Calculated properties

SNF3 in #62, at 4 GPa; r2SCAN; calculated band gap 5.24 eV
Ag2CdSiSe3Te in #8, at 1.5 GPa; r²SCAN+D3(BJ); calculated band gap 0.72 eV
Ga2Si2S7 in C2/m; r2SCAN; calculated band gap 1.47 eV
Al5Sb3Te3 in Pmm2; PBEsol+D3; calculated band gap 0.76 eV
ordered GeS1.5Se0.5, 2D sheet, on the lattice of Sn2S3Se; PBEsol; calculated band gap 0.43 eV
PdAs2O6 in #162; optB88-vdW; calculated band gap 0.00 eV
NiTa2Se6 in #12; HSE06; calculated band gap 0.00 eV
TiSnPtS6 in #146; HSE06+D3; calculated band gap 1.57 eV
MgCdHg2Se4 in #2; LC-ωPBE; calculated band gap 6.62 eV
C13H9BrN2O2S in #14; HISS+SOC; calculated band gap 2.90 eV
AlSiSb in #156, -3% biaxial strain in the (11-20) plane; M06-2X; calculated band gap 2.28 eV
Pd3Pb4 in #12, on the lattice of Pd3Sn4; r2SCAN; calculated band gap 0.00 eV
SnC2O4 in C2/c, -1% biaxial strain in the (001) plane; rev-vdW-DF2; calculated band gap 2.44 eV
AgAuZnSiS4 in I-4, -1% biaxial strain in the (001) plane; GLLB-SC; calculated band gap 1.91 eV
Sr2Ge3Se8 in #12; HSE06; calculated band gap 0.55 eV
Sr2AgHgBi2 in P3m1, +0.75% biaxial strain in the (0001) plane; PBEsol; calculated band gap 0.00 eV